First-principles data

r2SCAN+rVV10 gives the etch step (*Si)(*SiH)SiF2 + HF(g) + NH3(g) → (*SiH)SiF3 + *SiH + NH3(g) (HF breaking the Si-Si back bond, with NH3 as the proton's relay; once the site has reacted with 1 HF) on Si(110), with one H on each top Si atom (1.25 nm² cell) (remark: this method missed its lab check on barriers) an activation barrier (from an intermediate) of 0.25 eV, an energy of the transition state with respect to the infinitely separated reactants of -0.95 eV, a reverse barrier height measured from the adsorbed product state of 1.33 eV and an overall activation energy (maximum energy rise from any state to any later state, desorption included) of 0.30 eV.
r2SCAN+rVV10 predicts that N/Mo(110) with 10.7 N atoms nm⁻² adsorbed on the originally clean surface (A = 0.84 nm² per surface cell) (remark: a rebuilt layer, which a real surface needn't reach) has an avg. Bader partial charge prior to modification, surface Mo binding 1 added N of 0.05 e, a mean Bader charge of surface Mo bonded to 1 added N, after modification of 0.27 e, a mean Mo–Mo back-bond length before modification, for back bonds that stay intact, surface Mo bonded to 1 of the added N of 2.706 Å and a mean Mo–Mo back-bond length after modification, intact back bonds of surface Mo bonded to 1 added N of 2.763 Å.
ωB97M-V//r2SCAN+rVV10 gives W(CO)6 adsorbed on bare α-Al2O3(0001) (coverage 0.73 per nm², intact) (remark: not checked against measurements) an adsorption energy (negative if bound) of -1.29 eV.
PBEsol on HSE06 geometries gives a vacant O site (Va$_\text{O}$) in monoclinic ZrO$_{2}$ (P2$_{1}$/c) (charge +1, spin 1/2, on the O site with 3 Zr at a mean 2.09 Å, about C1 symmetry, nucleus: Zr with 6 O at 2.05 to 2.17 Å, 4.15 Å from the atom with the most spin) a net unpaired spin inside the atomic Voronoi polyhedron of 0.175 electrons.
a collision-limit estimate on ωB97M-V//PBE0-D3(BJ) gives the gas-phase reaction Ge(GeH3)Cl3 → GeCl3 + GeH3 (remark: not checked against measurements) an upper-bound log10 k(p→∞) at 200 °C, with k in s⁻¹ of -11.5, an upper-bound log10 k(p→∞) at 300 °C, with k in s⁻¹ of -6.2 and an upper-bound log10 k(p→∞) at 400 °C, with k in s⁻¹ of -2.6.
r2SCAN+rVV10 gives an O atom (bonded to 3 W of the surface) of reacted MoOCl4 (split into Cl2Mo (on W), O (on W) and 2 × Cl (on W)) on bare (110)-oriented tungsten surface (adsorbate coverage of 0.88 per nm²) (remark: other products may be lower) a distance from O to the nearest surface W atom of 2.03 Å, a maximum O–W bond distance to the substrate of 2.09 Å and a vertical distance above the highest heavy atom of the adsorbate-free surface of 1.2 Å.
r²SCAN predicts that slip by 1/3[-12-10] on (10-10) in GaN (P63mc) (between atomic planes 1.83 Å apart, under 2% compressive biaxial strain in the plane) (remark: not checked against measurements) has an unstable SFE with out-of-plane relaxation only of 2360 mJ/m², a fractional slip displacement at the energy maximum, relaxed only along the plane normal of 0.5 and a maximum restoring stress, relaxation along the plane normal only of 24.67 GPa.
r²SCAN gives AlN (wurtzite), Zr content 12.5% of cation sites, compensating cation vacancies 4.17% of cation sites (unstressed, disorder represented by a single Al$_{40}$Zr$_{6}$N$_{48}$ quasirandom cell) (remark: the same calculation in r2SCAN+rVV10 missed its lab check) a kt² of 13.8 %.
rev-vdW-DF2 gives the reaction Ni(CO)4(g) + SiH3CH3(g) → NiSi(s) + 4 CO(g) + H2(g) + CH4(g) (remark: this method missed its lab check, putting depositions too far uphill) a reaction energy (electronic) of 1.39 eV, a reaction free energy at 200 °C with each gas at 1 bar of -1.18 eV, a reaction free energy at 300 °C with each gas at 1 bar of -1.68 eV and a reaction free energy at 400 °C with each gas at 1 bar of -2.17 eV.
HSE06 (relaxed in HSE06) gives hydrogen interstitial defect in a-In-Ga-O, In/Ga = 3/1 (Δμ = 0 relative to ½H$_{2}$, E$_{F}$ = CBM, sample 3 with 180 atoms) (remark: a learned potential made the glass; not checked against measurements) a ΔE$_{f}$ of the most stable configuration among the sites, q = +1 of -1.33 eV, an energy of formation at the most favourable site (charge -1, only the hydride included at -1) of 1.18 eV and a formation energy of a hydroxyl with two nearby trapped electrons at the most stable site in charge state -1 of 0.62 eV.
r²SCAN predicts that an Er dopant on a C site in 4H-SiC (P6<sub>3</sub>mc, No. 186) (4H phase, Er displaced from the quasi-cubic C site on relaxation, +2 charge state with 1 unpaired spin) has an on-site spring constant k$_{min}$ of erbium in the most compliant direction of 9.5 eV/Å², an intermediate principal on-site spring constant k$_{mid}$ of erbium of 18.9 eV/Å² and an on-site force constant of Er along the stiffest direction of 40.3 eV/Å².
r2SCAN-D4//ωB97X-D3(BJ) predicts that the gas-phase electron-impact dissociative ionization GaOBr + e⁻ → Br⁺ + GaO + 2e⁻ (remark: not checked against measurements) has a thermochemical threshold at 0 K of 15.00 eV.
RPBE//r2SCAN+rVV10 gives the removal of one surface atom as RuF(g) on F/O/Ru(0001) coadsorption system (7.9 F/nm² added to 1/4 ML of hcp-site O in a 2×2 pattern) (A = 1.01 nm² per surface cell) (remark: not checked against measurements; an upper bound) a minimum removal energy over the sites sampled, any ligands coming from the surface of 5.52 eV.
r2SCAN-D4//PBE0-D3(BJ) gives the gas-phase reaction ZrF3Cl → ZrF3 + Cl (remark: not checked against measurements) a ΔH$_{diss}$(298 K) of the bond of 497.8 kJ mol⁻¹.
rev-vdW-DF2 gives SiH$_{3}$OH adsorbed on CsCl-type RuSi(110) with Ru/Si termination (remark: this method missed its lab check on binding energies) a G$_{ads}$ (harmonic), 10 Pa, 200 °C of -0.50 eV, a G$_{ads}$ (harmonic), 10 Pa, 300 °C of -0.24 eV and a G$_{ads}$ (harmonic), 10 Pa, 400 °C of 0.01 eV.
transition-state theory with Eckart tunneling on PBE0-D3(BJ)//ωB97X-D3(BJ) predicts that the gas-phase ligand exchange NiCp2 + AlCl3 → NiCpCl + AlCpCl2 (remark: not checked against measurements; in ωB97M-V at 300 °C it's limited by the products' separation, so only an upper bound; overstated, as the saddle lies below the reactants) has a log10 of the high-pressure-limit rate constant (cm³ molecule⁻¹ s⁻¹) at 100 °C of -15.2, a log10 of the high-pressure-limit rate constant (cm³ molecule⁻¹ s⁻¹) at 200 °C of -13.7, a log10 of the high-pressure-limit rate constant (cm³ molecule⁻¹ s⁻¹) at 300 °C of -12.8 and a log10 of the high-pressure-limit rate constant (cm³ molecule⁻¹ s⁻¹) at 400 °C of -12.5.